Relaxed structures from a DFT study of Rh(acac)(cod) adsorbed on Rh(211) precovered with 5.6 CH3 per nm²

They can include metastable forms and reference structures, such as a clean host or a free molecule. Learned potentials proposed many of the starting structures, and made any amorphous part.

A slab (C10H30Rh120), relaxed in rev-vdW-DF2 with the first 60 atoms held:
160
Lattice="13.4753 0 0 -2.6951 13.2031 0 0 0 25" pbc="T T F"
Rh 6.738 0 6
Rh -0.27 1.32 6
Rh 6.199 2.641 6
Rh -0.808 3.961 6
Rh 5.66 5.281 6
Rh -1.347 6.601 6
Rh 5.121 7.922 6
Rh -1.887 9.242 6
Rh 4.582 10.562 6
Rh -2.426 11.883 6
Rh 2.156 0.44 6.778
Rh 8.624 1.76 6.778
Rh 1.617 3.081 6.778
Rh 8.085 4.401 6.778
Rh 1.078 5.721 6.778
Rh 7.546 7.042 6.778
Rh 0.539 8.362 6.778
Rh 7.007 9.682 6.778
Rh 0 11.002 6.778
Rh 6.468 12.323 6.778
Rh 11.05 0.88 7.556
Rh 4.043 2.2 7.556
Rh 10.511 3.521 7.556
Rh 3.504 4.841 7.556
Rh 9.972 6.161 7.556
Rh 2.965 7.482 7.556
Rh 9.433 8.802 7.556
Rh 2.426 10.122 7.556
Rh 8.894 11.443 7.556
Rh 1.887 12.763 7.556
Rh 0 0 8.334
Rh 6.468 1.32 8.334
Rh -0.539 2.641 8.334
Rh 5.929 3.961 8.334
Rh -1.078 5.281 8.334
Rh 5.39 6.601 8.334
Rh -1.617 7.922 8.334
Rh 4.851 9.242 8.334
Rh -2.156 10.562 8.334
Rh 4.312 11.883 8.334
Rh 8.894 0.44 9.112
Rh 1.887 1.76 9.112
Rh 8.355 3.081 9.112
Rh 1.347 4.401 9.112
Rh 7.816 5.721 9.112
Rh 0.808 7.042 9.112
Rh 7.277 8.362 9.112
Rh 0.27 9.682 9.112
Rh 6.738 11.002 9.112
Rh -0.269 12.323 9.112
Rh 4.312 0.88 9.89
Rh 10.78 2.2 9.89
Rh 3.773 3.521 9.89
Rh 10.241 4.841 9.89
Rh 3.234 6.161 9.89
Rh 9.702 7.482 9.89
Rh 2.695 8.802 9.89
Rh 9.163 10.122 9.89
Rh 2.156 11.443 9.89
Rh 8.624 12.763 9.89
Rh 13.193 1.316 10.649
Rh 4.567 10.555 10.648
Rh 11.041 11.881 10.646
Rh 4.028 13.198 10.649
Rh 6.187 2.64 10.653
Rh 12.655 3.956 10.652
Rh 5.647 5.278 10.651
Rh 12.119 6.598 10.652
Rh 5.114 7.917 10.651
Rh 11.572 9.234 10.655
Rh 2.126 0.44 11.421
Rh 8.592 1.751 11.405
Rh 1.601 3.072 11.42
Rh 8.054 4.403 11.423
Rh 1.05 5.709 11.42
Rh 7.531 7.032 11.421
Rh 0.513 8.346 11.419
Rh 6.976 9.674 11.42
Rh -0.027 10.99 11.403
Rh 6.447 12.309 11.414
Rh 11.051 0.895 12.192
Rh 4.045 2.2 12.19
Rh 10.506 3.521 12.186
Rh 3.512 4.858 12.199
Rh 9.98 6.163 12.19
Rh 2.943 7.482 12.191
Rh 9.433 8.818 12.199
Rh 2.424 10.133 12.192
Rh 8.874 11.445 12.191
Rh 1.882 12.762 12.184
Rh 6.462 1.319 13.027
Rh -0.531 2.638 13.005
Rh 5.912 3.954 13.037
Rh 12.39 5.275 13.014
Rh 5.399 6.603 13.003
Rh 11.841 7.916 13.038
Rh 4.841 9.236 13.015
Rh -2.146 10.562 13.014
Rh 4.315 11.884 13.002
Rh 10.771 13.198 13.015
Rh 8.888 0.426 13.693
Rh 8.313 3.055 13.688
Rh 1.354 4.386 13.695
Rh 7.266 8.355 13.693
Rh 0.265 9.664 13.695
Rh -0.307 12.296 13.689
Rh 1.847 1.736 13.833
Rh 7.794 5.708 13.829
Rh 0.742 7.007 13.82
Rh 6.661 10.983 13.823
Rh 10.757 2.17 14.445
Rh 3.238 6.157 14.44
Rh 9.156 10.126 14.435
Rh 2.135 11.406 14.443
Rh 4.274 0.799 14.452
Rh 3.724 3.485 14.46
Rh 10.199 4.765 14.453
Rh 9.642 7.478 14.459
Rh 2.665 8.759 14.456
Rh 8.591 12.726 14.454
H 0.138 1.317 15.811
C 1.191 1.632 15.818
C 7.247 5.562 15.844
H -0.8 6.267 15.84
C 0.175 6.767 15.813
H 4.953 10.546 15.813
C 6.008 10.857 15.802
H 6.26 6.036 15.942
H 7.182 4.498 16.114
C 3.387 7.741 16.14
C 9.298 11.704 16.143
C 2.222 12.921 16.149
C 10.782 3.671 16.164
H 10.829 2.535 16.349
H 1.285 2.628 16.276
H 0.929 6.16 16.337
H 3.444 6.611 16.327
H 0.104 7.767 16.267
H 6.631 10.117 16.329
H 9.345 10.577 16.334
H 2.288 11.788 16.34
H 6.113 11.848 16.268
H 5.899 0.125 16.434
H 1.804 0.9 16.365
H 5.402 2.877 16.422
C 4.445 3.418 16.387
C 10.293 7.741 16.396
H 4.379 8.143 16.39
H 11.122 8.461 16.44
H 10.293 12.099 16.392
H 11.754 4.065 16.496
H 7.981 6.074 16.479
H 4.592 4.449 16.738
H 4.123 0.034 16.846
H 9.959 3.985 16.83
H 10.629 6.758 16.761
H 2.614 8.065 16.86
H 8.525 12.038 16.856
H 3.681 2.906 16.993
H 9.432 8.091 16.986

A slab (C10H30Rh120), relaxed in rev-vdW-DF2 with the first 60 atoms held:
160
Lattice="13.4753 0 0 -2.6951 13.2031 0 0 0 25" pbc="T T F"
Rh 6.738 0 6
Rh -0.27 1.32 6
Rh 6.199 2.641 6
Rh -0.808 3.961 6
Rh 5.66 5.281 6
Rh -1.347 6.601 6
Rh 5.121 7.922 6
Rh -1.887 9.242 6
Rh 4.582 10.562 6
Rh -2.426 11.883 6
Rh 2.156 0.44 6.778
Rh 8.624 1.76 6.778
Rh 1.617 3.081 6.778
Rh 8.085 4.401 6.778
Rh 1.078 5.721 6.778
Rh 7.546 7.042 6.778
Rh 0.539 8.362 6.778
Rh 7.007 9.682 6.778
Rh 0 11.002 6.778
Rh 6.468 12.323 6.778
Rh 11.05 0.88 7.556
Rh 4.043 2.2 7.556
Rh 10.511 3.521 7.556
Rh 3.504 4.841 7.556
Rh 9.972 6.161 7.556
Rh 2.965 7.482 7.556
Rh 9.433 8.802 7.556
Rh 2.426 10.122 7.556
Rh 8.894 11.443 7.556
Rh 1.887 12.763 7.556
Rh 0 0 8.334
Rh 6.468 1.32 8.334
Rh -0.539 2.641 8.334
Rh 5.929 3.961 8.334
Rh -1.078 5.281 8.334
Rh 5.39 6.601 8.334
Rh -1.617 7.922 8.334
Rh 4.851 9.242 8.334
Rh -2.156 10.562 8.334
Rh 4.312 11.883 8.334
Rh 8.894 0.44 9.112
Rh 1.887 1.76 9.112
Rh 8.355 3.081 9.112
Rh 1.347 4.401 9.112
Rh 7.816 5.721 9.112
Rh 0.808 7.042 9.112
Rh 7.277 8.362 9.112
Rh 0.27 9.682 9.112
Rh 6.738 11.002 9.112
Rh -0.269 12.323 9.112
Rh 4.312 0.88 9.89
Rh 10.78 2.2 9.89
Rh 3.773 3.521 9.89
Rh 10.241 4.841 9.89
Rh 3.234 6.161 9.89
Rh 9.702 7.482 9.89
Rh 2.695 8.802 9.89
Rh 9.163 10.122 9.89
Rh 2.156 11.443 9.89
Rh 8.624 12.763 9.89
Rh 12.655 3.962 10.649
Rh 12.117 6.599 10.65
Rh 4.568 10.563 10.649
Rh 4.034 13.201 10.65
Rh 13.196 1.317 10.653
Rh 6.187 2.638 10.651
Rh 5.643 5.28 10.653
Rh 5.109 7.917 10.654
Rh 11.576 9.238 10.652
Rh 11.034 11.88 10.653
Rh 2.128 0.42 11.419
Rh 8.603 1.754 11.418
Rh 1.589 3.073 11.407
Rh 8.055 4.399 11.417
Rh 1.058 5.724 11.42
Rh 7.518 7.024 11.418
Rh 0.515 8.353 11.418
Rh 6.982 9.678 11.405
Rh -0.028 10.999 11.418
Rh 6.442 12.327 11.424
Rh 11.055 0.878 12.188
Rh 4.04 2.195 12.187
Rh 10.515 3.521 12.181
Rh 3.515 4.844 12.18
Rh 9.951 6.156 12.226
Rh 2.956 7.495 12.212
Rh 9.431 8.797 12.187
Rh 2.426 10.129 12.182
Rh 8.907 11.447 12.179
Rh 1.876 12.778 12.2
Rh 6.473 1.319 13.005
Rh -0.539 2.642 13.029
Rh 5.922 3.964 13.015
Rh -1.072 5.282 13.003
Rh 5.368 6.602 13.039
Rh -1.611 7.918 13.006
Rh 4.864 9.251 13.017
Rh 11.313 10.562 13.016
Rh 4.303 11.885 13.016
Rh 10.76 13.2 13.039
Rh 1.843 1.745 13.688
Rh 8.324 3.077 13.684
Rh 1.352 4.39 13.704
Rh 7.234 8.352 13.687
Rh 0.241 9.671 13.684
Rh 6.741 10.999 13.706
Rh 8.846 0.44 13.837
Rh 7.774 5.706 13.814
Rh 0.76 7.029 13.832
Rh -0.299 12.302 13.814
Rh 4.307 0.86 14.442
Rh 10.723 2.234 14.449
Rh 10.242 4.845 14.445
Rh 9.686 7.479 14.445
Rh 2.691 8.802 14.437
Rh 3.721 3.451 14.453
Rh 3.165 6.13 14.461
Rh 9.107 10.07 14.452
Rh 2.121 11.395 14.456
Rh 8.554 12.75 14.456
C 8.205 0.331 15.826
H 7.105 0.352 15.83
C 7.298 5.57 15.841
C 0.138 6.956 15.826
H -0.954 7.083 15.849
C -0.799 12.229 15.841
H 6.444 4.885 15.926
H -1.509 11.4 15.967
C 10.975 3.472 16.137
H -1.276 13.18 16.119
C 4.274 2.36 16.174
H 0.416 5.975 16.241
H 7.021 6.569 16.209
C 9.655 8.98 16.175
C 2.793 10.359 16.156
H 4.371 1.227 16.347
H 10.68 4.568 16.32
H 2.921 9.233 16.326
H 5.875 12.591 16.259
H 12.596 0.647 16.445
H 8.603 1.188 16.389
H 12.045 3.424 16.389
H 8.155 5.181 16.411
C 3.832 6.284 16.402
H 0.628 7.762 16.393
H 9.738 7.847 16.352
H 3.76 10.806 16.43
C 9.223 12.986 16.387
H 5.222 2.79 16.529
H 4.58 7.086 16.466
H 10.607 9.403 16.53
H 0.094 12.062 16.459
H 4.276 5.333 16.729
H 9.749 12.075 16.705
H 3.428 2.633 16.827
H 8.81 9.266 16.825
H 10.355 2.916 16.861
H 1.995 10.631 16.868
H 2.94 6.52 17.004
H 8.322 13.149 16.998

A slab (C10H30Rh120), relaxed in rev-vdW-DF2 with the first 60 atoms held:
160
Lattice="13.4753 0 0 -2.6951 13.2031 0 0 0 25" pbc="T T F"
Rh 6.738 0 6
Rh -0.27 1.32 6
Rh 6.199 2.641 6
Rh -0.808 3.961 6
Rh 5.66 5.281 6
Rh -1.347 6.601 6
Rh 5.121 7.922 6
Rh -1.887 9.242 6
Rh 4.582 10.562 6
Rh -2.426 11.883 6
Rh 2.156 0.44 6.778
Rh 8.624 1.76 6.778
Rh 1.617 3.081 6.778
Rh 8.085 4.401 6.778
Rh 1.078 5.721 6.778
Rh 7.546 7.042 6.778
Rh 0.539 8.362 6.778
Rh 7.007 9.682 6.778
Rh 0 11.002 6.778
Rh 6.468 12.323 6.778
Rh 11.05 0.88 7.556
Rh 4.043 2.2 7.556
Rh 10.511 3.521 7.556
Rh 3.504 4.841 7.556
Rh 9.972 6.161 7.556
Rh 2.965 7.482 7.556
Rh 9.433 8.802 7.556
Rh 2.426 10.122 7.556
Rh 8.894 11.443 7.556
Rh 1.887 12.763 7.556
Rh 0 0 8.334
Rh 6.468 1.32 8.334
Rh -0.539 2.641 8.334
Rh 5.929 3.961 8.334
Rh -1.078 5.281 8.334
Rh 5.39 6.601 8.334
Rh -1.617 7.922 8.334
Rh 4.851 9.242 8.334
Rh -2.156 10.562 8.334
Rh 4.312 11.883 8.334
Rh 8.894 0.44 9.112
Rh 1.887 1.76 9.112
Rh 8.355 3.081 9.112
Rh 1.347 4.401 9.112
Rh 7.816 5.721 9.112
Rh 0.808 7.042 9.112
Rh 7.277 8.362 9.112
Rh 0.27 9.682 9.112
Rh 6.738 11.002 9.112
Rh -0.269 12.323 9.112
Rh 4.312 0.88 9.89
Rh 10.78 2.2 9.89
Rh 3.773 3.521 9.89
Rh 10.241 4.841 9.89
Rh 3.234 6.161 9.89
Rh 9.702 7.482 9.89
Rh 2.695 8.802 9.89
Rh 9.163 10.122 9.89
Rh 2.156 11.443 9.89
Rh 8.624 12.763 9.89
Rh 13.191 1.315 10.647
Rh 6.187 2.638 10.648
Rh 12.659 3.957 10.646
Rh 5.648 5.276 10.651
Rh 12.11 6.601 10.656
Rh 5.105 7.92 10.656
Rh 11.574 9.238 10.653
Rh 4.573 10.561 10.651
Rh 11.042 11.881 10.65
Rh 4.028 13.2 10.651
Rh 2.123 0.437 11.419
Rh 8.596 1.752 11.417
Rh 1.596 3.063 11.415
Rh 8.064 4.388 11.418
Rh 1.049 5.716 11.406
Rh 7.524 7.036 11.408
Rh 0.511 8.364 11.426
Rh 6.976 9.677 11.422
Rh -0.022 10.99 11.419
Rh 6.442 12.315 11.417
Rh 11.044 0.896 12.185
Rh 4.022 2.193 12.226
Rh 10.493 3.516 12.191
Rh 3.507 4.837 12.187
Rh 9.987 6.158 12.184
Rh 2.978 7.485 12.182
Rh 9.436 8.822 12.207
Rh 2.435 10.12 12.189
Rh 8.872 11.446 12.191
Rh 1.883 12.759 12.181
Rh 13.462 0.001 13.016
Rh 6.469 1.321 13
Rh -0.538 2.642 13.002
Rh 5.937 3.963 13.008
Rh -1.079 5.283 13.027
Rh 5.395 6.602 13.026
Rh 11.843 7.917 13.034
Rh 4.835 9.235 13.037
Rh -2.152 10.565 13.003
Rh 4.303 11.881 13.016
Rh 8.897 0.432 13.688
Rh 1.308 4.387 13.686
Rh 7.819 5.708 13.704
Rh 0.802 7.027 13.701
Rh 7.27 8.352 13.705
Rh -0.307 12.317 13.682
Rh 1.835 1.748 13.817
Rh 8.282 3.051 13.825
Rh 0.24 9.681 13.832
Rh 6.668 10.992 13.82
Rh 4.302 0.878 14.445
Rh 10.784 2.173 14.446
Rh 3.759 3.512 14.445
Rh 3.182 6.1 14.448
Rh 9.155 10.116 14.444
Rh 2.099 11.476 14.45
Rh 10.225 4.777 14.451
Rh 9.623 7.441 14.465
Rh 2.624 8.76 14.458
Rh 8.609 12.727 14.454
C 1.276 1.611 15.825
H 6.597 2.539 15.817
C 7.631 2.913 15.804
C -0.327 9.6 15.844
H 4.971 10.744 15.835
C 6.042 10.973 15.81
H 0.183 1.493 15.857
H -1.285 10.13 15.942
C 10.929 3.718 16.133
H -0.448 8.543 16.119
C 9.325 11.705 16.138
C 3.783 5.033 16.163
C 2.278 12.718 16.152
H 4.614 0.591 16.341
H 1.766 0.736 16.281
H 8.295 2.221 16.344
H 11.009 2.585 16.327
H 3.936 3.906 16.335
H 7.673 3.917 16.255
H 6.614 10.197 16.342
H 9.342 10.576 16.334
H 6.23 11.961 16.257
H 1.576 2.529 16.352
H 11.915 4.131 16.389
C 10.292 7.4 16.411
C 3.264 8.697 16.415
H 10.331 12.079 16.379
H 3.338 12.709 16.445
H 4.727 5.501 16.48
H 11.209 6.799 16.494
H 4.308 8.362 16.482
H 0.438 10.068 16.478
H 10.497 8.434 16.723
H 10.147 4.03 16.846
H 2.948 5.281 16.84
H 3.169 9.722 16.807
H 1.653 12.131 16.848
H 8.569 12.059 16.862
H 9.481 6.965 17.015
H 2.593 8.018 16.963

A slab (C10H30Rh120), relaxed in rev-vdW-DF2 with the first 60 atoms held:
160
Lattice="13.4753 0 0 -2.6951 13.2031 0 0 0 25" pbc="T T F"
Rh 6.738 0 6
Rh -0.27 1.32 6
Rh 6.199 2.641 6
Rh -0.808 3.961 6
Rh 5.66 5.281 6
Rh -1.347 6.601 6
Rh 5.121 7.922 6
Rh -1.887 9.242 6
Rh 4.582 10.562 6
Rh -2.426 11.883 6
Rh 2.156 0.44 6.778
Rh 8.624 1.76 6.778
Rh 1.617 3.081 6.778
Rh 8.085 4.401 6.778
Rh 1.078 5.721 6.778
Rh 7.546 7.042 6.778
Rh 0.539 8.362 6.778
Rh 7.007 9.682 6.778
Rh 0 11.002 6.778
Rh 6.468 12.323 6.778
Rh 11.05 0.88 7.556
Rh 4.043 2.2 7.556
Rh 10.511 3.521 7.556
Rh 3.504 4.841 7.556
Rh 9.972 6.161 7.556
Rh 2.965 7.482 7.556
Rh 9.433 8.802 7.556
Rh 2.426 10.122 7.556
Rh 8.894 11.443 7.556
Rh 1.887 12.763 7.556
Rh 0 0 8.334
Rh 6.468 1.32 8.334
Rh -0.539 2.641 8.334
Rh 5.929 3.961 8.334
Rh -1.078 5.281 8.334
Rh 5.39 6.601 8.334
Rh -1.617 7.922 8.334
Rh 4.851 9.242 8.334
Rh -2.156 10.562 8.334
Rh 4.312 11.883 8.334
Rh 8.894 0.44 9.112
Rh 1.887 1.76 9.112
Rh 8.355 3.081 9.112
Rh 1.347 4.401 9.112
Rh 7.816 5.721 9.112
Rh 0.808 7.042 9.112
Rh 7.277 8.362 9.112
Rh 0.27 9.682 9.112
Rh 6.738 11.002 9.112
Rh -0.269 12.323 9.112
Rh 4.312 0.88 9.89
Rh 10.78 2.2 9.89
Rh 3.773 3.521 9.89
Rh 10.241 4.841 9.89
Rh 3.234 6.161 9.89
Rh 9.702 7.482 9.89
Rh 2.695 8.802 9.89
Rh 9.163 10.122 9.89
Rh 2.156 11.443 9.89
Rh 8.624 12.763 9.89
Rh 6.186 2.643 10.649
Rh 5.649 5.28 10.65
Rh 11.576 9.244 10.649
Rh 11.039 11.881 10.65
Rh 13.193 1.316 10.651
Rh 12.65 3.959 10.652
Rh 12.118 6.599 10.653
Rh 5.107 7.918 10.652
Rh 4.565 10.561 10.652
Rh 4.033 13.201 10.653
Rh 2.133 0.434 11.418
Rh 8.596 1.756 11.408
Rh 1.587 3.079 11.417
Rh 8.063 4.406 11.422
Rh 1.051 5.704 11.418
Rh 7.523 7.036 11.418
Rh 0.51 8.357 11.408
Rh 6.977 9.681 11.417
Rh -0.022 11.008 11.422
Rh 6.441 12.306 11.418
Rh 11.047 0.877 12.187
Rh 4.045 2.202 12.181
Rh 10.522 3.527 12.179
Rh 3.484 4.838 12.227
Rh 9.978 6.161 12.189
Rh 2.962 7.478 12.187
Rh 9.435 8.804 12.181
Rh 2.437 10.128 12.179
Rh 8.874 11.44 12.227
Rh 1.893 12.762 12.188
Rh 0.005 -0.001 13.005
Rh 6.467 1.326 13.029
Rh 12.928 2.642 13.015
Rh 5.936 3.965 13.002
Rh 12.377 5.282 13.037
Rh 5.394 6.601 13.005
Rh -1.618 7.926 13.028
Rh 4.843 9.244 13.015
Rh -2.149 10.566 13.002
Rh 4.291 11.883 13.039
Rh 8.849 0.432 13.688
Rh 1.855 1.755 13.684
Rh 8.358 3.08 13.707
Rh 0.765 7.031 13.689
Rh 7.245 8.36 13.683
Rh 0.272 9.679 13.706
Rh 1.305 4.384 13.814
Rh 7.768 5.724 13.836
Rh 6.696 10.989 13.813
Rh -0.315 12.323 13.835
Rh 4.256 0.915 14.448
Rh 3.772 3.525 14.445
Rh 3.217 6.159 14.446
Rh 9.644 7.518 14.448
Rh 9.163 10.128 14.445
Rh 8.608 12.763 14.446
Rh 10.724 2.15 14.452
Rh 10.174 4.834 14.456
Rh 2.639 8.749 14.452
Rh 2.088 11.431 14.456
C 0.818 4.211 15.835
H 6.033 5.441 15.815
C 7.115 5.639 15.823
C 6.214 10.851 15.838
C -0.955 12.21 15.825
H -2.054 12.263 15.831
H -0.173 3.74 15.888
H 5.326 10.21 15.916
C 4.492 2.151 16.141
C 9.88 8.752 16.141
C 11.285 1.066 16.173
C 3.216 7.665 16.17
H -0.618 11.25 16.246
H 5.988 11.858 16.222
H 4.179 3.242 16.326
H 7.649 4.824 16.334
H 0.786 5.215 16.285
H 3.304 6.533 16.349
H 7.32 6.601 16.317
H 9.602 9.853 16.318
H 5.561 2.114 16.4
H 1.562 3.588 16.354
C 10.851 5.126 16.379
H 11.727 5.791 16.371
H 10.947 8.688 16.405
H 7.051 10.411 16.402
C 2.763 11.688 16.383
H 3.531 12.473 16.41
H -0.531 13.047 16.398
H 8.683 13.137 16.35
H 12.237 1.496 16.519
H 4.173 8.089 16.507
H 3.183 10.738 16.743
H 10.442 1.344 16.829
H 11.122 4.146 16.799
H 2.381 7.952 16.833
H 3.873 1.586 16.858
H 10.021 5.571 16.95
H 9.243 8.207 16.858
H 1.882 11.972 16.98

A slab (C23H49O2Rh121), relaxed in rev-vdW-DF2 with the first 60 atoms held:
195
Lattice="13.4753 0 0 -2.6951 13.2031 0 0 0 30" pbc="T T F"
Rh 6.738 0 6
Rh -0.27 1.32 6
Rh 6.199 2.641 6
Rh -0.808 3.961 6
Rh 5.66 5.281 6
Rh -1.347 6.601 6
Rh 5.121 7.922 6
Rh -1.887 9.242 6
Rh 4.582 10.562 6
Rh -2.426 11.883 6
Rh 2.156 0.44 6.778
Rh 8.624 1.76 6.778
Rh 1.617 3.081 6.778
Rh 8.085 4.401 6.778
Rh 1.078 5.721 6.778
Rh 7.546 7.042 6.778
Rh 0.539 8.362 6.778
Rh 7.007 9.682 6.778
Rh 0 11.002 6.778
Rh 6.468 12.323 6.778
Rh 11.05 0.88 7.556
Rh 4.043 2.2 7.556
Rh 10.511 3.521 7.556
Rh 3.504 4.841 7.556
Rh 9.972 6.161 7.556
Rh 2.965 7.482 7.556
Rh 9.433 8.802 7.556
Rh 2.426 10.122 7.556
Rh 8.894 11.443 7.556
Rh 1.887 12.763 7.556
Rh 0 0 8.334
Rh 6.468 1.32 8.334
Rh -0.539 2.641 8.334
Rh 5.929 3.961 8.334
Rh -1.078 5.281 8.334
Rh 5.39 6.601 8.334
Rh -1.617 7.922 8.334
Rh 4.851 9.242 8.334
Rh -2.156 10.562 8.334
Rh 4.312 11.883 8.334
Rh 8.894 0.44 9.112
Rh 1.887 1.76 9.112
Rh 8.355 3.081 9.112
Rh 1.347 4.401 9.112
Rh 7.816 5.721 9.112
Rh 0.808 7.042 9.112
Rh 7.277 8.362 9.112
Rh 0.27 9.682 9.112
Rh 6.738 11.002 9.112
Rh -0.269 12.323 9.112
Rh 4.312 0.88 9.89
Rh 10.78 2.2 9.89
Rh 3.773 3.521 9.89
Rh 10.241 4.841 9.89
Rh 3.234 6.161 9.89
Rh 9.702 7.482 9.89
Rh 2.695 8.802 9.89
Rh 9.163 10.122 9.89
Rh 2.156 11.443 9.89
Rh 8.624 12.763 9.89
Rh 13.195 1.321 10.647
Rh 6.185 2.639 10.645
Rh 12.114 6.602 10.645
Rh 5.118 7.926 10.646
Rh 11.582 9.245 10.638
Rh 11.035 11.881 10.643
Rh 4.026 13.187 10.65
Rh 12.645 3.964 10.664
Rh 5.641 5.281 10.66
Rh 4.569 10.557 10.659
Rh 2.135 0.435 11.406
Rh 8.609 1.745 11.406
Rh 1.583 3.08 11.409
Rh 8.07 4.396 11.405
Rh 1.065 5.723 11.402
Rh 7.512 7.028 11.442
Rh 0.516 8.357 11.41
Rh 6.98 9.682 11.438
Rh -0.025 11.001 11.409
Rh 6.441 12.308 11.448
Rh 11.053 0.88 12.191
Rh 4.041 2.214 12.184
Rh 10.52 3.54 12.209
Rh 3.508 4.82 12.204
Rh 9.98 6.171 12.21
Rh 2.953 7.473 12.186
Rh 9.412 8.807 12.179
Rh 2.422 10.114 12.225
Rh 8.896 11.451 12.18
Rh 1.884 12.754 12.234
Rh -0.003 0.008 13.017
Rh 6.459 1.322 12.964
Rh 12.917 2.646 13.05
Rh 5.924 3.948 13.019
Rh 12.383 5.29 13.017
Rh 5.361 6.589 13.005
Rh -1.617 7.948 12.982
Rh 4.858 9.249 13.003
Rh -2.156 10.577 13.016
Rh 4.308 11.867 13.008
Rh 1.85 1.758 13.684
Rh 8.351 3.043 13.663
Rh 1.307 4.432 13.68
Rh 7.787 5.718 13.714
Rh 0.246 9.696 13.688
Rh -0.283 12.341 13.729
Rh 8.843 0.448 13.796
Rh 0.732 7.062 13.791
Rh 7.21 8.326 13.8
Rh 6.73 10.992 13.835
Rh 4.314 0.901 14.437
Rh 3.143 6.182 14.439
Rh 9.715 7.511 14.416
Rh 2.71 8.795 14.437
Rh 9.154 10.073 14.435
Rh 8.625 12.73 14.436
Rh 10.718 2.167 14.492
Rh 3.702 3.532 14.514
Rh 10.145 4.845 14.526
Rh 2.088 11.44 14.503
C 7.828 0.632 15.615
H 7.484 5.27 15.616
H 4.404 13.012 15.641
H 7.286 1.583 15.72
C 6.565 7.886 15.739
H 6.198 6.855 15.81
C 0.076 7.222 15.755
H -1 7.43 15.767
C 8.561 5.095 15.921
C 6.466 11.024 15.921
H 10.728 11.874 15.865
H 5.746 8.577 15.959
H -0.033 2.889 16.136
H 12.262 4.769 16.06
C 9.894 9.079 16.14
H 5.387 10.855 16.069
C 9.9 12.569 16.053
H 0.287 6.262 16.248
C 3.285 7.239 16.216
H 13 0.367 16.252
O 4.841 1.575 16.317
C 11.232 5.046 16.294
H 0.618 8.029 16.26
H 3.245 8.384 16.272
H 2.825 11.026 16.292
H 8.567 0.533 16.416
H 6.533 3.53 16.428
H 8.537 4.118 16.426
H 7.401 8.033 16.438
H 9.921 7.964 16.354
H 10.898 9.464 16.362
H 7.045 10.226 16.395
H 6.754 11.987 16.356
C 10.641 1.903 16.548
C 4.505 2.871 16.453
O 1.943 1.193 16.595
C 3.144 3.3 16.625
H 8.797 5.888 16.645
H 11.188 6.089 16.628
H 4.275 7.012 16.637
C 1.981 2.466 16.691
H -0.456 9.967 16.723
H 10.547 0.849 16.837
Rh 0.817 13.048 16.822
H 9.763 2.459 16.911
H 2.471 6.884 16.867
H 9.147 9.46 16.86
H 9.267 12.216 16.885
H 11.56 2.318 16.979
C 0.66 3.125 16.96
C 5.62 3.711 17.004
H 0.754 4.215 17.047
H 3.003 4.315 17.005
H 5.379 4.782 16.976
H 10.807 4.393 17.064
C 2.12 11.336 17.123
H 1.693 9.237 17.291
H -1.525 12.005 17.395
H 3.381 13.045 17.391
C -0.12 10.337 17.708
C 1.401 10.171 17.785
C -0.534 11.783 17.803
C 2.562 12.473 17.84
H 0.229 2.716 17.888
H 5.814 3.415 18.052
H -0.631 9.715 18.47
H 1.746 10.077 18.827
C -0.038 12.72 18.757
H 2.015 0.381 18.962
C 2.408 12.693 19.329
H 5.343 0.548 19.524
C 0.985 12.4 19.832
H 3.166 12.1 19.876
H 0.885 11.351 20.15
H 0.78 13.01 20.724
